Computed values

At the r²SCAN level, Ni4HfSi2 in P42/mnm shows a perceptual lightness L* of 78, an a* of 3, a b* value of 8 and a CIELAB chroma C* of 8.